formula	symmetry	system	functional	remark	result
NbSe2Cl2	P-1	2D sheet, layer count 1	GW (G0W0 from PBE)	-	calculated E_gap 2.7 eV
Rb2NaMnO4	P21/m	(010) surface plane, slab thickness = 8.9 Å	r²SCAN+rVV10	-	CBM depth below vacuum 2.5 eV
MgPd3P	P21/m	(010) surface plane, slab thickness = 5.9 Å	HSE06	-	calculated E_gap 0.0 eV
CaMgAu4In2	R-3m	(11-20) surface plane, slab thickness = 11.9 Å	r²SCAN+SOC	-	near-Fermi-level density of states (DOS, window half-width ≈ 0.2 eV) 0.319 states/eV per atom
Ba2CaMg3	P4/mmm	-	optB86b-vdW	doubtful: it includes the strain energy of another functional's geometry	enthalpy of formation -0.1 eV atom⁻¹
WVO4	I41md	-	PBEsol	-	stiffness matrix element C33 374.1 GPa; stiffness matrix element C44 126.9 GPa; ν_VRH 0.311
CrMnCoSi	F-43m	-	MACE-MPA-0 (machine-learned potential)	without LO-TO splitting	maximum zone-center phonon frequency (no LO-TO splitting) 327 1/cm
SnSi5CGe5	Pmm2	-	LDA	-	near-Fermi-level density of states (DOS, window half-width ≈ 0.4 eV) 0.127 states/eV per atom